First-principles data

When Ga on the Y site in Y4Ga2O9 (P2_1/c) (4e Wyckoff site, (x, y, z) = (0.27, 0.1, 0.8)) is calculated with r2SCAN with HSE06 band edges (remark: further charges may be stable), the number of unpaired electrons in the +1 charge state is 1 and the number of unpaired electrons in the 0 charge state is 0.00. We ran DFT (r2SCAN) on Sc on Ga's site next to interstitial F in wurtzite GaN (P63mc) (remark: Sc_Ga–F_i can rearrange into a lower defect; F_i can rearrange into a lower defect) and found that its association energy ((Sc_{Ga}-F_{i})[−1] formed from Sc_{Ga}[0] + F_{i}[−1], energy cost of separating the pair) is 0.72 eV. We ran DFT (r2SCAN) on the (100) surface of SrPtIn4 (Cmcm) (ending in SrPtIn4 over SrPtIn4) and found that its average surface stress (fxx + fyy)/2 (positive in tension) is 1.3 N/m. When the (110) surface of Co5Sn7 (I4mm) (ending in half a plane of Sn over Sn) is calculated with DFT (r2SCAN), the surface energy per unit area is 1.01 J/m². When the Tb4Fe3B6(110) surface (C2/m) (half a plane of B termination above Tb, Tb, 2 B and Fe) is calculated with DFT (r2SCAN), the displacement of surface boron atoms away from the middle of the slab is -0.14 angstrom. We ran DFT (r2SCAN) on the (010) surface of CaAgF3 (Pnma) (ending in half a plane of AgF over F) and found that its calculated band gap at the surface is 2.72 eV. We ran hybrid DFT (HSE06) on Ta on Mo's site next to a vacancy of S in 2H-MoS2 (P63/mmc) and found that its association energy ((Ta_{Mo}-v_{S})[−1] formed from Ta_{Mo}[−1] + v_{S}[0], energy cost of separating the pair) is 0.05 eV and its association energy ((Ta_{Mo}-v_{S})[−2] formed from Ta_{Mo}[−1] + v_{S}[−1], energy cost of separating the pair) is -0.51 eV. We ran DFT (r2SCAN) on the Zr3NiPt2ZnAl2(010) surface (Amm2) (Al termination above ZrNiZn) and found that its work function φ is 4.06 eV. We ran r2SCAN with HSE06 band edges on a missing K atom in K6Si2O7 (P2_1/c) (4e Wyckoff site, (x, y, z) = (0.47, 0.15, 0.09)) (remark: further charges may be stable) and found that its number of unpaired electrons in the 0 charge state is 1 and its number of unpaired electrons in the -1 charge state is 0.00. When a W self-interstitial in Sr3WN4 (Pmn2_1) is calculated with r2SCAN with HSE06 band edges (remark: further charges may be stable), the number of unpaired electrons in the +4 charge state is 0.00, the number of unpaired electrons in the +2 charge state is 0.00, the number of unpaired electrons in the +1 charge state is 1 and the number of unpaired electrons in the 0 charge state is 0.00. When the La9Ru4In5(001) surface (I4/mmm) (4 La termination above LaRu4In5) is calculated with DFT (r2SCAN), the displacement of surface lanthanum atoms away from the middle of the slab is -0.21 angstrom. When a F-on-S substitution in ordered ZnSe0.8S0.2 (R3m) (in the growth limit that most favours this defect) is calculated with r2SCAN with HSE06 band edges, the formation energy for EF in the middle of the band gap is 0.88 eV. When the Zr5Ga2C3(0001) surface (R-3m) (Ga termination above Zr and C) is calculated with DFT (r2SCAN), the work function φ is 4.49 eV. When the scheelite-type zirconium silicate(101) surface (O termination above Si, O, O and ZrO) is calculated with DFT (r2SCAN), the surface energy per unit area is 1.69 J/m². We ran DFT (r2SCAN) on the AuSn(100) surface (Pnma) (Sn termination above Au) and found that its average surface stress (fxx + fyy)/2 (positive in tension) is 0.7 N/m. We ran r2SCAN with HSE06 band edges on a Zr-on-Nd substitution in PbFCl-type NdSF (in the growth limit that most favours this defect) (remark: further charges may be stable) and found that its formation energy (charge +1, Fermi level at VBM) is -0.89 eV and its formation energy (charge 0, Fermi level at VBM) is 1.19 eV.